We ran r2SCAN on Ba6GeO2Si (I-42m) (+1.5% [110] uniaxial strain) and found that its mean ε_trans is -0.340 %.

We ran PBEsol+DMFT on AlCo4GaNb2 (I-4m2) and found that its calculated bandgap energy is 0.00 eV.

We ran PBEsol on O2SiSnSr6 (P4/mmm) (constrained to the Ca6SnSiO2 lattice) and found that its elastic stiffness c33 is 220.3 GPa, its elastic stiffness c44 is 52.37 GPa, its Poisson's ratio (Hill) is 0.266, its longitudinal wave velocity of the polycrystalline aggregate is 5.938 km/s, its polycrystalline shear wave velocity is 3.355 km/s and its elastic-constant Debye temperature TD is 402.3 K.

When NbSeSi (P4/nmm) (biaxially strained by -1.6% in the (001) plane) is calculated with r²SCAN+D3(BJ), the volume is 17.9 Å3/atom.

We ran rVV10 on C18H14N2O2Te2 (P21/c) and found that its volume is 10.6 Å3/atom.

When Ga3Al2As5 (I-4m2) (+3% uniaxial strain along [100]) is calculated with HSE06 (remark: doubtful: the k-mesh, or the interpolation on it, may be too coarse), the calculated smallest direct gap is 1.579 eV. Experiment gives Al0.40Ga0.60As (alloy, F-43m) a band gap of 1.92 eV (film, 296 K, band-edge photoluminescence peak energy, composition by AES).

We ran PET-MAD-S 1.6+D3(BJ) (machine-learned potential) on MgO2Zn (C2/m) (pressurized to 4 GPa) and found that its volume is 9.2 Å3/atom.

When Pt4Si3Sr2Ta (P-4m2) is calculated with PET-OMat-S (machine-learned potential), the volume is 19.2 Å3/atom.

We ran r²SCAN+D3(BJ) on MoS8V2 (Cmm2) (pressurized to 1.5 GPa) and found that its a is 4.331 angstrom, its lattice parameter b is 22.11 angstrom, its lattice parameter c is 5.577 angstrom, its mass density is 2.825 g/cm³, its average distance from each atom to its closest neighbor is 2.138 angstrom and its minimum first-shell distance around S is 2.004 angstrom.

When CdPb2S5Sn2 (R-3m) is calculated with HSE06, the calculated bandgap energy is 0.64 eV.

When B4Hf2Nb (Immm) is calculated with PET-MAD-S 1.6 (machine-learned potential) (remark: without LO-TO splitting), the top zone-centre optical mode is 759 1/cm.

When Mo3Ti (Fm-3m) (biaxially strained by +3% in the (111) plane) is calculated with r2SCAN, the D(E) averaged from about 0.2 eV below to about 0.2 eV above EF is 0.797 states/eV per atom, the Fermi-surface average of vF is 5.533 10⁵ m/s, the E_strain is 22.41 meV atom⁻¹ and the mean in-plane normal stress in the tension-positive convention is 8.288 GPa.